Computed values

Within BEEF-vdW, the (110) surface plane of anti-PbCl2-type Rb2Te (9.4 Å film) is found to have an electron affinity (EA) of 2.14 eV. Experimentally, Rb2Te (phase not stated) has an electron affinity of 0.5 eV.

Within DFT-PBEsol, a neutral Hf vacancy (site 2 of 2) in HfSnO4 (Pmmm) (24-atom cell) is found to have a mean radial shift ⟨Δr⟩ of the defect's first neighbours (negative if inward) of 0.152 Å and a maximum host-atom displacement of 0.526 Å.

Within DFT-HSE06, the (10-10) surface of Ca2MgS3 (P-3m1) (10.1 Å film) is found to have a calculated smallest direct gap of 2.837 eV.

The (110) surface plane of TiRhCu (I4mm) (4.4 Å film) was studied in HSE03, where its work function Φ equals 4.40 eV.

Within DFT-PBEsol, the (101) surface plane of Ca5Pd4Ag (P4/mmm) (13.7 Å film) (remark: doubtful) is found to have a D(E) averaged from about 0.2 eV below to about 0.2 eV above EF of 0.498 states/eV per atom.

The (100) surface of Ti2RuSi2 (P4/mbm) (6.1 Å film) was studied in DFT-PBEsol, where its work function Φ equals 4.36 eV.

The (11-20) surface plane of Pt2NiAgAl6 (P3m1) (8.4 Å film) was studied in SOGGA, where its D(E) averaged from about 0.2 eV below to about 0.2 eV above EF equals 0.341 states/eV per atom.

BaTiS4 (C2/c) was studied in DFT-r2SCAN (remark: doubtful), where its electron effective mass equals 2.59 mₑ.

A (101) film of Au2In (about 9 Å thick, with Bi for the outermost In) was studied in DFT-r2SCAN, where its work function Φ equals 4.01 eV.

Cs5CuO2Te (P4/mmm) was studied in DFT-HSE06, where its calculated widest gap in the density of states around EF equals 1.934 eV and its calculated energy gap between occupied and unoccupied states equals 1.934 eV.

Within DFT-PBEsol, a substitutional platinum impurity at the palladium site in Y3PdAg2 (P4/mmm) (1 in 4) is found to have a D(E) averaged from about 0.4 eV below to about 0.4 eV above EF of 0.765 states/eV per atom.

Within DFT-HSE06, the (10-10) surface plane of InNiF6 (R-3) (5.8 Å film) is found to have a net magnetization of 0.25 μ_B/atom.

Within DFT-PBEsol, a substitutional selenium impurity at the phosphorus site (next to 4 Al) in ordered In0.25Ga0.25Al0.5P (P222_1) (1 in 16) is found to have a substitutional energy of 0.53 eV.

A neutral tantalum vacancy in TaMnRuGa (F-43m) (32-atom cell) was studied in DFT-PBEsol, where its D(E) averaged from about 0.4 eV below to about 0.4 eV above EF equals 0.570 states/eV per atom, its spin polarization near the Fermi level equals 24.74 %, its total spin magnetic moment of the cell equals 11 μ_B and its largest single-site spin moment (m_max) equals 3.153 μ_B.

Ca substituting for Ga in Ga2S2Te (I41md) (25% Ca) was studied in DFT-r2SCAN, where its cell parameter along the c axis equals 10.54 Å, its doped-site bond distance d_avg, averaged over the 4 nearest neighbours equals 2.825 Å and its ΔV/V (per-atom volumes) equals 16.97 %.

Sr6AlInO2 (Fm-3m) was studied in SevenNet-l3i5 (machine-learned potential), where its isotropic shear modulus μ (Hill approximation) equals 21.33 GPa, its isotropic Young's modulus in the Voigt–Reuss–Hill (VRH) scheme equals 53.91 GPa, its highest phonon frequency at q = 0 for the cell used in the calculation equals 266.3 1/cm, its excess enthalpy over a mechanical mixture of Pm-3m Sr3InO and Pm-3m Sr3AlO equals -2.563 meV per atom, its VRH Poisson's ratio equals 0.264 and its isotropic aggregate VP equals 4.038 km/s.

A substitutional magnesium impurity at the indium site in Hf5NbIn2 (C2/m) (1 in 8) was studied in BEEF-vdW, where its D(E) averaged from about 0.4 eV below to about 0.4 eV above EF equals 0.940 states/eV per atom.

A neutral Ir vacancy in Ca4Ir (Pm-3m) (40-atom cell) was studied in HSE12s, where its D(E) averaged from about 0.4 eV below to about 0.4 eV above EF equals 0.569 states/eV per atom.

Within r²SCAN+rVV10, ScZrFeSi2 (C2/m) is found to have an atomic volume of 15.8 Å3/atom.

Hg2TeS (P1) was studied in r²SCANh (remark: doubtful: it includes the strain energy of another functional's geometry), where its excess enthalpy over a mechanical mixture of P3221 HgTe and P3221 HgS equals 33.40 meV per atom.

The (100) surface plane of K2S3 (Cmc2_1) (14.3 Å film) was studied in TASK, where its calculated band-gap energy equals 2.35 eV.

Within HISS+SOC, ordered BiSbSe1.5Te1.5 (P2/m) (remark: doubtful: the gap is so narrow that the bands may be crossed or inverted) is found to have a calculated smallest direct gap of 0.151 eV.

A neutral gallium-on-cobalt antisite defect in AgCo2GaF8 (Cmmm) (24-atom cell) was studied in DFT-PBEsol (remark: not the ground state), where its total spin magnetic moment of the cell equals 8.074 μ_B and its largest single-site spin moment (m_max) equals 2.458 μ_B.

Within SevenNet-l3i5 (machine-learned potential), LiLaSn2 (Cmcm) is found to have a formation energy from the elements of -0.64 eV/atom.

Within DFT (LDA), a substitutional lithium impurity at the gold site in Sr2Au (I4/mcm) (1 in 8) (remark: doubtful: it includes the strain energy of another functional's geometry) is found to have a substitutional energy of 1.61 eV.

The (110) surface plane of HfPdCuIn (F-43m) (9.1 Å film) was studied in DFT-r2SCAN, where its mean nearest-neighbor separation equals 2.728 Å, its slab thickness between the outermost nuclei equals 7.015 Å and its shortest interatomic distance d_min equals 2.688 Å.

Within HSE03, the (100) surface plane of ThCr2Si2-type RbCo2Se2 (I4/mmm) (7.6 Å film) (remark: doubtful: it includes the strain energy of another functional's geometry) is found to have a surface energy σ of 0.57 J/m2.

Within PBEsol+U, a substitutional zinc impurity at the gallium site in BiGaO3 (P2_1/c) (1 in 8) is found to have a total spin magnetic moment of the cell of 1 μ_B and a largest single-site spin moment (m_max) of 0.169 μ_B.

Within DFT-r2SCAN, a substitutional indium impurity at the tin site (site 1 of 3) in Ir5Sn7 (I4mm) (1 in 21) is found to have a substitutional energy of 0.23 eV.

Within PET-OMat-S (machine-learned potential), a substitutional yttrium impurity at the titanium site in Ti2Ag (I4/mmm) (1 in 18) is found to have a substitutional energy of 0.78 eV.

Within DFT-PBEsol, a (110) film of MgHfZrAg (about 9 Å thick, with Au for the outermost Ag) is found to have a D(E) averaged from about 0.2 eV below to about 0.2 eV above EF of 0.890 states/eV per atom.

A neutral oxygen vacancy (site 3 of 3) in Li2MnTeO6 (C2) (30-atom cell) was studied in DD-PBE0, where its calculated widest gap in the density of states around EF equals 2.525 eV, its calculated energy gap between occupied and unoccupied states equals 2.525 eV, its total spin magnetic moment of the cell equals 9 μ_B and its largest single-site spin moment (m_max) equals 2.712 μ_B.